Calculated properties

Crystal  Case  Method  Remark  Result
rutile TiO2 with 1 Mg for Ti and 1 O vacancy in 8 formula units  lowest arrangement found, stress-free, space group Cm, the ideal rutile cell's axes a ≤ b, single domain at 0 K and fixed strain  DFT-PBEsol  the same calculation in r2SCAN+rVV10 missed its lab check; the cell is polar, so this may be a frozen ferroelectric's response; undoped rutile TiO2 comes out much too soft  permittivity between fields of ±1 MV/cm (along c) 119; polarization induced by 1 MV/cm (along c, in the stiffer sense) 10.31 μC/cm²; energy density stored at 1 MV/cm (along c, in the stiffer sense) 4.79 J/cm³; polarization induced by 1 MV/cm (along c, in the softer sense) 10.64 μC/cm²; energy density stored at 1 MV/cm (along c, in the softer sense) 4.97 J/cm³
perovskite-phase SrHfO$_{3}$ with Ca occupying 6 of the Sr sites in 8 formula units  one quasi-random atomic arrangement, lattice vectors frozen at their stress-free values, symmetry P21/m, pseudo-cubic axes a, b, c from shortest to longest, one domain at 0 K  DFT-PBEsol  not checked against measurements  permittivity between fields of ±1 MV/cm (along a) 37.8; polarization induced by 1 MV/cm (along a) 3.26 μC/cm²; energy density stored at 1 MV/cm (along a) 1.63 J/cm³